Simulation summary

Task: estimate the GGA-PBE result for cubic SrHfO3.
Answer: Γ-point frequency of the computational cell's topmost phonon branch 845.0 cm-1

Q: What does GGA-PBE give for SnGeO4 (P2)?
A: The Γ-point frequency of the computational cell's topmost phonon branch is 848.1 cm-1.

Task: estimate the MACE-MPA-0+D3(BJ) (machine-learned potential) result for KNaTaNbO6 (R3m).
Answer: Γ-point frequency of the computational cell's topmost phonon branch 919.0 cm-1

Task: estimate the rigid-ion Morse (force field) result for cubic BaTiO3.
Answer: Γ-point frequency of the computational cell's topmost phonon branch 771.9 cm-1

Q: What does MACE-MPA-0 (machine-learned potential) give for Ge4BiSb3Te10 (Pm)?
A: The Γ-point frequency of the computational cell's topmost phonon branch is 159.5 cm-1 and the E_mix (ref. Ge2Sb2Te5 and Ge2Bi2Te5, both Cm) is 0.473 meV/atom.

Q: What does GGA-PBEsol give for CsRbSnI6 (F-43m)?
A: The Γ-point frequency of the computational cell's topmost phonon branch is 160.0 cm-1.

Task: estimate the SevenNet-l3i5 (machine-learned potential) result for Ca6As2I3Br3 (P-4m2).
Answer: Γ-point frequency of the computational cell's topmost phonon branch 178.7 cm-1

Task: estimate the GGA-PBE result for TiGeSi2N4O2 (P1).
Answer: Γ-point frequency of the computational cell's topmost phonon branch 997.3 cm-1 and E_mix (ref. GeSiN2O and TiSiN2O, both Cm) 18.96 meV/atom

Q: What does PBE+D3(BJ) give for β-MgCl2 (P-3m1)?
A: The Γ-point frequency of the computational cell's topmost phonon branch is 349.8 cm-1.

Q: What does PET-OMat-S (machine-learned potential) give for NaLiTiCoO4 (Cm)?
A: The Γ-point frequency of the computational cell's topmost phonon branch is 596.1 cm-1.

Q: What does PBE+D3 give for Al3InN4 (Pm-3m)?
A: The Γ-point frequency of the computational cell's topmost phonon branch is 750.7 cm-1 and the E_mix (ref. AlN and InN, both Fm-3m) is 293.1 meV/atom.

Q: What does MACE-MPA-0 (machine-learned potential) give for SnGeSi6O16 (C2)?
A: The Γ-point frequency of the computational cell's topmost phonon branch is 1187 cm-1.

Task: estimate the r2SCAN+D3(BJ) result for Al3InSe4 (P1).
Answer: Γ-point frequency of the computational cell's topmost phonon branch 431.9 cm-1

Q: What does GGA-PBEsol give for RbNaH2 (P4/mmm)?
A: The Γ-point frequency of the computational cell's topmost phonon branch is 795.6 cm-1.

Task: estimate the SevenNet-0 (machine-learned potential) result for Ag3InBi2O6 (C2/m).
Answer: Γ-point frequency of the computational cell's topmost phonon branch 483.4 cm-1

Task: estimate the MACE-MPA-0+D3(BJ) (machine-learned potential) result for KLiBi2Al2Ta2O12 (I4mm).
Answer: Γ-point frequency of the computational cell's topmost phonon branch 974.8 cm-1

Q: What does rigid-ion Morse (force field) give for BaSr3Zr2O8 (Amm2)?
A: The Γ-point frequency of the computational cell's topmost phonon branch is 964.1 cm-1.

Task: estimate the DFT-LDA result for LiNbO3-type LiTaO3.
Answer: Γ-point frequency of the computational cell's topmost phonon branch 920.5 cm-1

Q: What does SevenNet-l3i5 (machine-learned potential) give for Ba2Sr3CdO6 (Pmm2)?
A: The Γ-point frequency of the computational cell's topmost phonon branch is 423.9 cm-1.

Task: estimate the revPBE result for Hg4Se3S (P-43m).
Answer: Γ-point frequency of the computational cell's topmost phonon branch 226.1 cm-1 and E_mix (ref. HgS and HgSe, both F-43m) 3.478 meV/atom

Q: What does SevenNet-l3i5 (machine-learned potential) give for HfTiNb2O8 (Cm)?
A: The Γ-point frequency of the computational cell's topmost phonon branch is 731.2 cm-1.

Q: What does GGA-PBEsol give for ZnSnAsP (Cc)?
A: The Γ-point frequency of the computational cell's topmost phonon branch is 331.3 cm-1 and the E_mix (ref. ZnSnAs2 and ZnSnP2, both I-42d) is 2.026 meV/atom.

Task: estimate the r2SCAN meta-GGA result for Ge2CSi7 (Cm).
Answer: Γ-point frequency of the computational cell's topmost phonon branch 730.0 cm-1 and E_mix (ref. Ge3Si7 and C3Si7, both Imm2) 90.53 meV/atom

Task: estimate the GGA-PBEsol result for Hg4Te3Se (P-43m).
Answer: Γ-point frequency of the computational cell's topmost phonon branch 150.0 cm-1 and E_mix (ref. HgTe and HgSe, both F-43m) 8.095 meV/atom